Within r2SCAN meta-GGA, LuV31C31H (space group I4mm) is found to have a shear modulus of 207 GPa and a Young's modulus of 504 GPa.

TiGe6NbMoF24 (space group P-1, #2) was studied in r2SCAN+U+rVV10, where its shear modulus equals 10 GPa and its Young's modulus equals 27 GPa.

Within r2SCAN meta-GGA, ordered Ga0.5Al1.5Te3 (space group P1, #1) is found to have a shear modulus of 18 GPa and a Young's modulus of 43 GPa.

Within r2SCAN meta-GGA, CsBaRu2Ir2As4 (space group P-4m2, #115) is found to have a shear modulus of 39 GPa and a Young's modulus of 98 GPa.

Within r2SCAN+rVV10, K2Pb2Te3 (space group C2/c, #15) is found to have a shear modulus of 8 GPa and a Young's modulus of 21 GPa.

Hg2OCl2 (space group P-1, #2) was studied in r2SCAN+D4, where its shear modulus equals 6 GPa and its Young's modulus equals 17 GPa.

Within r2SCAN meta-GGA, NaLaHf2O6 (space group Pmn21, #31) is found to have a shear modulus of 88 GPa and a Young's modulus of 224 GPa.

Within r2SCAN meta-GGA, Sr2Ca7(O2)(OH)16 (space group C2/m, #12) is found to have a shear modulus of 17 GPa and a Young's modulus of 43 GPa.